TiVAu in P4/nmm by r²SCAN => reflectance (450 nm) 57 %, reflectance (550 nm) 53 %, reflectance (633 nm) 54 %, reflectance (650 nm) 54 %